Calculated properties

polar Pca2₁ phase of HfO<sub>2</sub> with 3.12 cat.% Be and compensating vacancies on 1.56% of O sites, uniform cation-plane-crossing switching path through Pbcm (oxygen crosses), (001) film, ε<sub>biax</sub> = -2%, one quasirandom Hf<sub>31</sub>BeO<sub>63</sub> cell by r2SCAN+rVV10 (remark: this method missed its lab check; real films switch at far lower fields) → E<sub>c</sub> (intrinsic, max. path slope, forward) 21.3 MV/cm, backward intrinsic coercive field (maximum-slope estimate from the switching path) 19.0 MV/cm
non-crystalline InGaZnO<sub>4</sub> formed by cooling at 3 kelvin per picosecond, O atom (bonded to 2 In and 2 Ga; 3.13 Å from the defect) at interstitial H (charge -1; as H on metal; nearest metals Ga at 1.8 Å, In at 1.9 Å, Ga at 2.6 Å, In at 2.8 Å and Zn at 3.5 Å) by r²SCAN (remark: not checked against measurements; a learned potential made the glass; usually not the lowest form at this charge; includes a lasting rearrangement of the glass; without the cell's charged background, about 0.2 eV higher per unit of positive charge; with the core hole its sign may differ) → O 1s binding energy shift without final-state effects, relative to the O average in the defect-free film 0.78 eV, ΔE<sub>B</sub>(O 1s, initial state) with respect to the same site in the defect-free cell 0.05 eV
clean anatase TiO<sub>2</sub>(101) surface, intact adsorbed H2O2, adsorbed at an areal density of 0.86/nm² by r2SCAN on r2SCAN+rVV10 geometries → ΔE<sub>vac</sub> (adsorbate-covered minus adsorbate-free surface) 0.15 eV
amorphous In-Ga oxide (In:Ga = 3:1), In atom (bonded to 4 O; 3.92 Å from the defect) at interstitial H (charge -1; as H on metal; nearest metals In at 1.8 Å, In at 2.1 Å, In at 2.3 Å, In at 2.8 Å and In at 3.5 Å) by LAK on r2SCAN geometries (remark: such values missed their lab check, which had only other elements; a learned potential made the glass; usually not the lowest form at this charge) → quadrupole coupling constant C_Q of ¹¹⁵In -283 MHz
Si(OEt)4 adsorbed on fluorinated β-Ga2O3(010), with 2.9 terminal F and 8.7 bridging F per nm², molecularly adsorbed at 0.73 per nm² by r2SCAN+rVV10 (remark: the surface is metastable, as it has a lower form) → energy cost of deforming the surface to its adsorbed geometry 1.13 eV, adsorbate deformation energy 1.72 eV, interaction energy of the deformed adsorbate and surface -5.32 eV, nonlocal correlation contribution to the adsorption energy (dispersion) -0.84 eV
HfZrO4 (Pc), Al on Hf's site next to Sr on Hf's site, polar orthorhombic phase, Hf and Zr in alternate (001) planes, charge -3, atom: O with 1 Al at 1.82 Å, 1 Zr at 2.00 Å and 1 Sr at 2.36 Å, 1.8 Å from the defect by r²SCAN → ground-state Bader charge of O -1.44 e, Bader charge difference Δq of O (defective minus pristine crystal) -0.12 e
H diffusion into the W(100) surface, hydrogen coverage 1.2 nm⁻², from the most favorable site on the surface to the most favorable one at most 2.15 Å beneath it by BEEF-vdW on rescaled rev-vdW-DF2 geometries (remark: the same calculation in rev-vdW-DF2 missed its lab check) → overall energy barrier without zero-point correction 1.72 eV
acid hydrolysis of the Ge–Si bond in the SiGe cluster model Ge(OH)<sub>3</sub>-SiH<sub>3</sub> by aqueous H<sub>3</sub>O⁺, with 3 extra water molecules treated explicitly, 1 mol L⁻¹ etchant, via a dissociative pathway by ωB97M-V/SMD//B3LYP-D4 (remark: this method missed its lab check; no saddle was found, so a constrained structure stands in for it; probably too high, as the hydronium must stay beside the bond) → ZPE-uncorrected electronic energy of TS2 relative to separated reactants, Ge-O forming plus H transfer 129.1 kJ mol⁻¹
bare monoclinic HfO2(-111), surface Hf atom (bonded to 5 O, and to O of the adsorbate; 1.1 Å below the adsorbate-free surface's top heavy atom) beside intact adsorbed EtCOOH, coverage 0.76 per nm² by r2SCAN on r2SCAN+rVV10 geometries (remark: at best metastable, as a reacted form is lower; a bond of the surface opens) → ground-state Bader charge of Hf 2.62 e, Bader charge on core-ionised Hf, counting the hole's positive charge 2.76 e
As dangling bond (back-bonded to two Ga) near the Al<sub>2</sub>O<sub>3</sub>/As-terminated GaAs(001) interface, 0.7 Å into the GaAs from interface 1, the upper As-terminated (001) face of GaAs against Al2O3, total charge 0, reaction: As• + H2 → As-H + H by HSE (remark: one path at one site in one model; not checked against measurements) → reaction energy at infinite separation of reactants and products 1.69 eV
sapphire (aluminium oxide), Cl<sub>O</sub>–N<sub>O</sub> pair, charge +1, spin 1/2, about C1 symmetry, nucleus: Al with 5 O at 1.87 to 1.99 Å and 1 N at 1.93 Å, 1.93 Å from the atom with the most spin by PBEsol on HSE06 geometries (remark: the isotropic part lacks core polarization) → isotropic hyperfine parameter a for ²⁷Al -16.8 MHz, axial part b of the aluminum-27 hyperfine interaction (A∥ = A<sub>iso</sub> + 2b) 1.15 MHz
SiO<sub>2</sub>(101) (α-cristobalite, single SiOH: 4.9 nm⁻²), In atom (in CH2In; bonded to C, and to 2 O of the surface) of the adsorbed product of the step O-InMe2* → O-In(CH2)* + CH4 (earlier: InMe3 binds at O-H and loses Me as CH4), adsorbed at an areal density of 0.61/nm² by r2SCAN+rVV10 (remark: the product may have lower forms) → In–C bond length 2.03 Å, shortest In–O bond length to the surface 2.03 Å, maximum In–O bond distance to the substrate 2.43 Å, Δz above the uppermost heavy atom of the adsorbate-free surface 0.9 Å
wurtzite gallium(III) nitride, Al<sub>Ga</sub>–V<sub>Ga</sub> pair, total spin moment of 1 μB in the -2 charge state and 0 μB in the -3 charge state by DD-r2SCAN (remark: such values missed their lab check) → vertical emission energy for radiative electron capture at charge state -2 0.52 eV, vertical photoionisation energy for electron release from charge state -3 1.80 eV, vertical emission energy for radiative capture of a hole by the defect in charge state -3 1.89 eV, E<sub>opt</sub> (vertical), hole photoionization to the valence band from charge -2 3.17 eV
gaseous Ti(C13H19)2 (C13H19 has SMILES C=C(C)[CH-]C1=CCC2CC1C2(C)C), from the crystal with space group P212121, 8 formula units per primitive cell by rev-vdW-DF2 → dipole moment μ 0.08 D, average length of the Ti–C bonds 2.261 Å
bare Ru(0001), band of the C-O stretch of CO bonded to Ni and Ru (2 modes per cell) at the reacting site after the step Ni(CO)4 → Ni(CO)3* + CO*, 1.0 nm² cell by r2SCAN+rVV10 (remark: the product may have lower forms) → average length of the bonds undergoing the stretching vibration 1.167 Å, Cartesian interatomic force constant along the bond 87.3 eV/Å²
initially adsorbate-free Al(100) slab with Cl added at an areal density of 0.8 nm⁻², recoil ejection of Cl from the surface, single recoil event of 3.972 eV, outermost Cl knocked outward at 0° to the surface normal, 2 Cl-Al bonds to the substrate, 1.27 nm² supercell at 0 K by r2SCAN molecular dynamics (remark: the fragment may still share charge with the slab where its flight was stopped) → ΔE<sub>pot</sub>(t = 12.98 fs) 0.58 eV, ΔE<sub>pot</sub>(t = 23.96 fs) 1.19 eV, ΔE<sub>pot</sub>(t = 39.03 fs) 1.81 eV, ΔE<sub>pot</sub>(t = 53.56 fs) 2.23 eV, ΔE<sub>pot</sub>(t = 73.72 fs) 2.66 eV, ΔE<sub>pot</sub>(t = 96.52 fs) 2.95 eV
amorphous oxide of Ga and Zn in the atomic ratio 5:1, O atom (neighbours Ga at 1.91 Å (which has 4 O), Ga at 1.93 Å (4 O), Ga at 2.00 Å (4 O); 2.1 Å from the defect) at an O vacancy (charge +2; the missing O was bonded to 3 Ga; nearest metals Ga at 1.9 Å, Ga at 2.8 Å, Ga at 2.9 Å, Ga at 3.1 Å and Ga at 3.6 Å) by r2SCAN ΔSCF (remark: not checked against measurements; a learned potential made the glass; includes a lasting rearrangement of the glass; without the cell's charged background, about 0.2 eV higher per unit of positive charge) → O 1s chemical shift in binding energy, referenced to the average of all O sites in the defect-free film 0.92 eV
unsupported 6-cation-layer HfO<sub>2</sub> (001) slab cleaved from the monoclinic P21/c phase, 2×1 lateral cell (53 Å²), no adsorbates, 1 substitutional Y at Hf sites and 1 H_i, dopants in the film centre by r2SCAN+rVV10 (remark: not checked against measurements) → Y solution energy with bixbyite Y<sub>2</sub>O<sub>3</sub> and H<sub>2</sub>O as sources and monoclinic HfO<sub>2</sub> as sink 0.231 eV per Y, abs. change in face-to-face E<sub>vac</sub> offset (doped vs. undoped) 0.28 eV
β-silicon nitride (No. 176), Mg<sub>Si</sub>–Si<sub>N</sub> pair, 3-fold Si-coordinated N site, mean distance 1.74 Å, total magnetic moment 0 μB for q = -1 and 1 μB for q = -2, metastable configuration for q = -1 by DD-r2SCAN → (1−/2−) thermodynamic transition level above the valence band edge 4.29 eV, (1−/2−) thermodynamic transition level below the conduction band edge 2.66 eV
A-lanthanum(III) oxide, vanadium dopant on a lanthanum site, charge +1, spin 1/2, about Cs symmetry, nucleus: O with 1 V at 1.86 Å and 3 La at 2.56 to 2.62 Å, 1.86 Å from the atom with the most spin by r2SCAN on HSE06 geometries (remark: in a test radical the isotropic part was over 25% off the all-electron value) → isotropic hyperfine interaction with the oxygen-17 nucleus -4.42 MHz, anisotropic part b of the ¹⁷O hyperfine interaction (A∥ = a<sub>iso</sub> + 2b) -8.94 MHz
planar-constrained hexagonal h-GaN with 8.33% of the cations replaced by Be and 8.33% by Hf, fully relaxed, single Ga<sub>40</sub>Be<sub>4</sub>Hf<sub>4</sub>N<sub>48</sub> SQS by r²SCAN (remark: not checked against measurements) → relative energy (wurtzite phase = 0) 369.5 meV per formula unit
cobalt (No. 194), step along [-12-10] on the (10-10) surface, one-layer step derived from non-reconstructed vicinal (20-21), 7.9 Å terraces capped by a narrowly spaced plane pair, energetically preferred edge termination at the PBEsol level, its lowest-coordination site being Co with 8 nearest neighbors by RPBE on rescaled PBEsol geometries (remark: such dipoles came out smaller than the few measured ones) → step dipole per period along the edge (positive values lower the work function) -0.016 D
aqueous Si–N bond cleavage in Si(NH<sub>2</sub>)<sub>3</sub>-NH<sub>2</sub> (Si3N4 cluster model) by H2O with the assistance of H<sub>3</sub>PO<sub>4</sub>, associative pathway, 3 additional explicit waters, etchant concentration 1 mol/L by r2SCAN-D4/SMD//B3LYP-D4 (remark: this method missed its lab check; in ωB97M-V/SMD it lies below a neighboring minimum, so is no barrier from that side) → free energy at 25 °C of the second activated complex (2 hydrogen transfers) relative to the sum of the individual reactant free energies -36.4 kJ mol⁻¹
aqueous Al-N scission with F⁻ as the etching species (Al(OH)F(H<sub>2</sub>O)-NHAl(OH)<sub>2</sub>(H<sub>2</sub>O) cluster for AlN), with 3 extra explicit water molecules and 1 M etchant, route where the new group first attaches to the metal by ωB97M-V/SMD//B3LYP-D4 (remark: this method missed its lab check; the change with temperature is unreliable; the metal has fewer neighbors than in many solids, so may react far more easily than its film; the metal may hold too few waters; ωB97M-V's barriers on metals are below measured ones; forms with a further bridge, which can be much lower, were left out) → overall free-energy barrier ΔG‡ (80 °C, largest climb from the reactants or any earlier minimum) 47.0 kJ mol⁻¹, per-bond log10 TST rate (rate in s⁻¹) for 1 M etchant at T = 80 °C 5.9
Cl on O's site in amorphous In-Ga-Zn oxide (In:Ga:Zn = 10:1:1), at an O site originally bonded to Ga at 1.86 Å, Ga at 1.87 Å, Zn at 1.97 Å by HISS (remark: a learned potential made the glass; not checked against measurements; one site in one model) → Fermi level, counted upwards from the conduction band minimum, at which the ion takes two electrons and parts into a neutral O vacancy and a distant ion (charge +1) 1.49 eV
4H-silicon carbide, Al<sub>Si</sub>–C<sub>i</sub> pair, 4H polytype, charge +3, Cs symmetry, local vibrational mode: the highest of 7 found about its light atoms, an asymmetric C-C-C stretch by PBEsol at r2SCAN's lattice (remark: further local modes may be missing) → vibrational frequency in the harmonic approximation 1659 1/cm
zincblende gallium(III) arsenide, H<sub>As</sub>, relaxed off-site H configuration, +2 charge state by PBEsol (partly with r2SCAN force constants) + T-matrix (remark: not checked against measurements; the defect's scattering is probably a little low; a charged defect's resonance can depend on the cell's size; rough, as an atom is too loosely held to be harmonic) → f<sub>res</sub>,min from the phonon scattering phase shifts, sharp or broad resonance 1.3 THz
C<sub>2</sub>H<sub>4</sub> adsorbed on the clean Cu(100) surface, molecularly adsorbed at 0.99 per nm² by vdW-DF2 (remark: the same calculation in r2SCAN+rVV10 missed its lab check) → binding energy to the surface (negative if bound) -0.26 eV
zinc-blende SiGe (F-43m), Ag on Si's site, an ordered alloy, charge -2, spin 1/2, about C1 symmetry, nucleus: Si with 4 Ge at 2.40 to 2.41 Å, 6.01 Å from the atom with the most spin by HSE (remark: the isotropic part lacks core polarization) → weakest principal silicon-29 hyperfine coupling -21.1 MHz, ²⁹Si A-tensor principal component of second-largest magnitude -22.4 MHz, ²⁹Si A-tensor eigenvalue of greatest magnitude -34.0 MHz
bare Ti(0001), ordered monolayer of the carboxylic acid C9H18O2 (R-COOH → RCOO* + ½ H2, R = octyl), 3.85 molecules per nm², 2 per cell by rev-vdW-DF2 (remark: this kind of calculation missed its lab check; r2SCAN+rVV10's magnetism here may be an artefact; such tilts were far too large; a carboxylate has bent over, and binds through its carbon too; without spin, though the layer may be magnetic) → average angle between the molecular tails and the surface normal 46 degrees
Si(NH<sub>2</sub>)<sub>2</sub>(OH)-NH<sub>2</sub> + HO<sub>2</sub>⁻ (O-O intact) in aqueous solution, Si-N bond cleavage (silicon nitride cluster model), associative pathway, 3 additional explicit waters, etchant concentration 1 mol/L by ωB97M-V/SMD//B3LYP-D4 (remark: this method missed its lab check) → electronic energy ΔE of the third reaction intermediate (adduct) measured from the separated reactants -64.1 kJ mol⁻¹, TS4 electronic energy relative to infinitely separated reactants (Si-N bond scission) -51.2 kJ mol⁻¹, E<sub>el</sub>(product complex) − E<sub>el</sub>(separated reactants) -99.1 kJ mol⁻¹
non-crystalline In–Ga–Zn oxide with [In]:[Ga]:[Zn] = 1:1:4, O atom (bonded to 2 In and 2 Zn; 2.75 Å from the defect) at an O vacancy (charge 0; the missing O was bonded to 1 In and 2 Zn; nearest metals Zn at 1.6 Å, Zn at 1.7 Å, In at 1.8 Å, Zn at 2.8 Å and In at 3.0 Å) by HSE06 on r2SCAN geometries (remark: such values missed their lab check; a learned potential made the glass) → ¹⁷O quadrupole coupling C_Q (eQV_zz/h) 3.06 MHz